Formula & Space group & System & Functional & Remark & Result \\
\hline
triclinic Cd3Br4Cl2 & P-1 & - & rev-vdW-DF2 & doubtful & hole mass (harmonic mean over directions) 1.173 m_e \\
monoclinic YSc3GaN5 & Cm & - & GGA-PBEsol & - & hole mass (harmonic mean over directions) 0.532 m_e \\
rhombohedral Sc2PbHfO6 & R-3 & at 3 GPa & rSCAN & - & hole mass (harmonic mean over directions) 2.385 m_e \\
monoclinic ordered In0.5Ga0.5N & Cm & - & GGA-PBEsol & - & hole mass (harmonic mean over directions) 0.171 m_e \\
SrPbHfTiO6 & Pmm2 & -3.6% uniaxial strain along [100] & GGA-PBE & - & hole mass (harmonic mean over directions) 0.497 m_e \\
orthorhombic AlBAs2 & I212121 & -3% uniaxial strain along [001], other dimensions held & LAK & - & hole mass (harmonic mean over directions) 0.274 m_e \\
CdZn2In2O6 & R3m & - & GGA-PBEsol & doubtful: the gap is so narrow that the bands may be inverted & hole mass (harmonic mean over directions) 0.404 m_e \\
tetragonal SrPbTi2O6 & P4/mmm & +1.5% biaxial strain in the (001) plane & r²SCAN & doubtful & hole mass (harmonic mean over directions) 1.619 m_e \\
orthorhombic Ba2CaSn3O9 & Amm2 & - & GGA-PBE & doubtful & hole mass (harmonic mean over directions) 1.053 m_e \\
monoclinic CdMnSe2 & Cm & -0.8% biaxial strain in the (010) plane & DFT-LDA & doubtful & hole mass (harmonic mean over directions) 0.539 m_e \\
orthorhombic HfSiO4 & Fmmm & -1.2% biaxial strain in the (100) plane & GGA-PBEsol & - & hole mass (harmonic mean over directions) 1.892 m_e; energy relative to the unstrained cell 2.661 meV/atom; mean in-plane stress, positive in tension -1.403 GPa \\
monoclinic TaNbO5 & Pm & -1% uniaxial strain along [001] & DFT-LDA & - & hole mass (harmonic mean over directions) 1.912 m_e; energy relative to the unstrained cell 0.389 meV/atom; uniaxial stress, positive in tension -0.463 GPa \\
orthorhombic ordered Sn0.5Si0.5O2 & C2221 & - & r²SCAN & doubtful & hole mass (harmonic mean over directions) 4.086 m_e \\
MgCdZn2O4 & Amm2 & +2.4% biaxial strain in the (001) plane & GGA-PBE & - & hole mass (harmonic mean over directions) 0.508 m_e; energy relative to the unstrained cell 8.125 meV/atom; mean in-plane stress, positive in tension 3.929 GPa \\
rhombohedral Li2SbNbO6 & R-3 & - & GGA-PBEsol & - & hole mass (harmonic mean over directions) 2.073 m_e \\
SnPbHf2O6 & Amm2 & +2% biaxial strain in the (010) plane & GGA-PBE & - & hole mass (harmonic mean over directions) 0.648 m_e \\
monoclinic Sc3Al2InN6 & C2/m & - & GGA-PBEsol & - & hole mass (harmonic mean over directions) 0.293 m_e; shear modulus (Hill average) 150.0 GPa; Young's modulus (Hill average) 364.0 GPa \\
hexagonal ZrSiC2 & P63mc & -3% biaxial strain in the (10-10) plane & GGA-PBEsol & doubtful: the k-points may have missed a band edge, or a crossing of bands & hole mass (harmonic mean over directions) 0.404 m_e \\
Pb2ZrTiO6 & I4/m & - & PBE+U & - & hole mass (harmonic mean over directions) 0.728 m_e \\
monoclinic GaAl5PAs5 & Cm & on the lattice of InAl5PAs5 & GGA-PBEsol & - & hole mass (harmonic mean over directions) 0.205 m_e \\
nitratine (NaNO3) & R-3c & -0.5% uniaxial strain along [11-20] & r²SCAN & doubtful & hole mass (harmonic mean over directions) 6.727 m_e \\
monoclinic GaAlAsP & Pm & -4.5% uniaxial strain along [010] & GGA-PBEsol & - & hole mass (harmonic mean over directions) 0.221 m_e; energy relative to the unstrained cell 17.84 meV/atom; uniaxial stress, positive in tension -5.955 GPa \\
monoclinic Ba2Bi2O5 & P21/c & +2.4% biaxial strain in the (001) plane & GGA-PBE & doubtful & hole mass (harmonic mean over directions) 1.399 m_e \\
CdSn2ZnO4 & P4mm & - & PBE+D3(BJ) & - & hole mass (harmonic mean over directions) 0.676 m_e \\